DFT results

Calculations on the reaction C5H7O2* + H2 → Hacac + H* at a full inhibitor layer of acetylacetone (enol) (bound by Hacac + NH2* → C5H7O2* + NH3; 3.4 per nm²) on a-Si3N4 with 4.3 NH2/nm² and 4.3 NH/nm² (surface cell area 1.16 nm², p = 10 Pa) with transition-state theory on HSE06-D3(BJ)//r²SCAN+rVV10 (remark: r2SCAN+rVV10 missed its lab check on layers' densities and losses; a higher saddle may lie on the way; its edge-sharing tetrahedra may be unusually reactive; one patch of a glass that a learned potential made; the slab has a lower form) yield an Arrhenius activation energy Ea with the adsorbed state as initial state, T = 250 °C of 2.03 eV, a log10[k(250 °C)/s⁻¹] for the adsorbed precursor state reacting of -9.1, a log10 kr (reverse reaction, kr in s⁻¹) at 250 °C of -5.9 and a lg of the reactive collision probability at the surface at 250 °C of -22.0.

Calculations on interstitial Ru in zinc-blende InSb (F-43m) (in the growth that favours it most, with chemical potentials relative to the elements of -0.41 eV for Ru) with r²SCAN+rVV10 with HSE06 band edges (remark: an unsure finite-size correction; a lower state may be missing; not checked against measurements) yield a defect formation energy at the valence band maximum (q = +3) of 3.63 eV and a defect formation energy at the valence band maximum (q = +2) of 3.33 eV.

With transition-state theory with Eckart tunneling on r²SCAN-D4//ωB97X-D3(BJ), we obtain for the gas-phase reaction Hf(CH3O)3Cp + cyclo[NHSiH2NHSiH2] → Hf(cyclo[NSiH2NHSiH2])(CH3O)3 + CpH (second reactant: a molecular model of a silazane ring of two Si; surface modeled: silicon nitride) (remark: not checked against measurements; a structure keeps a stray imaginary mode) a log₁₀ of the rate coefficient in cm³ molecule⁻¹ s⁻¹ at 100 °C in the high-pressure limit of -26.5, a log₁₀ of the rate coefficient in cm³ molecule⁻¹ s⁻¹ at 200 °C in the high-pressure limit of -24.3, a log₁₀ of the rate coefficient in cm³ molecule⁻¹ s⁻¹ at 300 °C in the high-pressure limit of -22.7 and a log₁₀ of the rate coefficient in cm³ molecule⁻¹ s⁻¹ at 400 °C in the high-pressure limit of -21.6.

Calculations on wurtzite Al0.75Sc0.25N with Ti on 12.5% of the cation sites and compensating vacancies on 4.17% of the cation sites (stress-free, one quasi-random Al28Sc12Ti6N48 cell, single domain) with HSE06 (remark: the same calculation in r2SCAN+rVV10 missed its lab check; uncertain, as one strain is very soft; functionals disagree widely) yield a piezoelectric tensor component d33 of 53.7 pm/V.

With r²SCAN+rVV10, we obtain for polar Pca2₁ Hf0.5Zr0.5O2 containing Sc on 12.5% of cation sites together with compensating O-site vacancies on 3.12% of O sites ((111) film, biaxial strain ε = -2%, one quasi-random cation arrangement in a Hf14Zr14Sc4O62 cell) (remark: not checked against measurements; the polar phase is strongly distorted) a computed Eg (counting any defect levels) of 4.16 eV.

With scalar-relativistic CCSD(T), we obtain for a free pair of neutral chlorine and yttrium atoms (lowest-energy electronic solution found, vs. two non-interacting atoms) (remark: not checked against measurements) an interaction energy at a separation of 0.2 Å of 11993.4 eV, an interaction energy at a separation of 0.35 Å of 3332.9 eV, an interaction energy at a separation of 0.4 Å of 2407.6 eV, an interaction energy at a separation of 0.45 Å of 1722.7 eV, an interaction energy at a separation of 0.5 Å of 1252.8 eV and an interaction energy at a separation of 0.6 Å of 718.5 eV.

With HSE06, we obtain for a silver-for-gallium substitution in InGaZnO4 (indium gallium zinc oxide) (P2/m, monoclinic) (Ga and Zn ordered in rows, charge +1, spin 1/2, about Cs symmetry, nucleus: Ga with 5 O at 1.89 to 2.14 Å, 2.14 Å from the atom with the most spin) (remark: the isotropic part lacks core polarization) a gallium-69 hyperfine parameter along the principal axis of weakest coupling of -45.1 MHz, a ⁶⁹Ga A-tensor eigenvalue of intermediate magnitude of -45.8 MHz and a principal value of A(⁶⁹Ga) with the greatest magnitude of -46.6 MHz.

With LC-ωPBE-D3(BJ)/SMD//B3LYP-D4, we obtain for the splitting of Si(GeH3)(OH)2-GeH3 (model cluster for SiGe) at its Si–Ge bond by the OH⁻ anion together with the N(CH3)4⁺ cation in aqueous medium (3 extra explicit H2O, [preassociated etchant] = 1 M, associative mechanism) (remark: this method missed its lab check) a ΔG of the product complex vs. separated reactants (25 °C) of -108.6 kJ/mol.

With optB88-vdW//rev-vdW-DF2, we obtain for the surface reaction CHCHCCHCHO* + O* ⟶ CHCHCCHCO* + OH* on the Cu(111) slab (remark: not checked against measurements) a reaction energy at infinite separation of the adsorbed species of -0.03 eV.

With optB88-vdW//rev-vdW-DF2, we obtain for RuF(ads) + H(ads) → Ru(ads) + HF(ads) on Al-terminated RuAl(100) (remark: this method puts whole depositions too far uphill) a reaction energy at infinite separation of the adsorbed species of 1.26 eV.

Calculations on the net deposition reaction MoCl4 (g) + 4 SiH4 (g) -> MoSi2 (s) + 2 SiCl2 (g) + 8 H2 (g) with rev-vdW-DF2 (remark: this method missed its lab check, putting depositions too far uphill) yield a reaction energy from total electronic energies of -1.74 eV, a Gibbs free energy change at 200 °C for gaseous reactants and products each at 1 bar of -4.66 eV, a Gibbs free energy change at 300 °C for gaseous reactants and products each at 1 bar of -5.20 eV and a Gibbs free energy change at 400 °C for gaseous reactants and products each at 1 bar of -5.76 eV.

With harmonic transition-state theory on rev-vdW-DF2, we obtain for NiO(acac)* → NiO* + acac* on Ni(111) (acac: acetylacetonate) (remark: this method missed its lab check on barriers; the saddle has no imaginary mode on a rigid slab; DFT didn't follow the whole path) a log₁₀ of the forward rate constant kf (s⁻¹) at 200 °C of 4.0, a log₁₀ of the forward rate constant kf (s⁻¹) at 300 °C of 5.4, a log₁₀ of the forward rate constant kf (s⁻¹) at 400 °C of 6.4 and a log10 of the backward rate constant in site⁻¹ s⁻¹ at 300 °C and unit coverages of 11.1.

With ωB97X-D3(BJ), we obtain for gaseous CH3CHF2 (name: 1,1-difluoroethane) a zero-point vibrational energy of 1.658 eV, a lowest vibrational frequency in the harmonic approximation of 239 1/cm and a highest vibrational frequency in the harmonic approximation of 3172 1/cm.

Calculations on an O atom (bonded to 2 Ga and 1 Zn; 3.98 Å from the defect) at interstitial H (charge -1; as a hydroxyl; nearest metals Zn at 2.3 Å, Ga at 2.4 Å, Ga at 2.4 Å, In at 2.8 Å and In at 3.2 Å) in amorphous 1:3:2 indium-gallium-zinc oxide with LAK on r²SCAN geometries (remark: such values missed their lab check; a learned potential made the glass; metals trap two of the electrons, and in HSE06 such forms are almost never as stable as charge +1; includes a lasting rearrangement of the glass) yield a ¹⁷O quadrupolar coupling constant C_Q of 5.06 MHz.

Calculations on CH3C* → CH2C* + H* on Ru(0001) with rev-vdW-DF2 (remark: not checked against measurements) yield a reaction energy at infinite separation of the adsorbed species of -0.10 eV.

Calculations on a free pair of neutral magnesium and phosphorus atoms (lowest state found, V(r)/(Z_1Z_2e²/4πε_0r)) with scalar-relativistic r²SCAN (remark: not checked against measurements) yield a φ(r = 0.4 Å) of 0.135, a φ(r = 0.45 Å) of 0.117, a φ(r = 0.5 Å) of 0.101, a φ(r = 0.6 Å) of 0.0683, a φ(r = 0.7 Å) of 0.0468 and a φ(r = 0.8 Å) of 0.0331.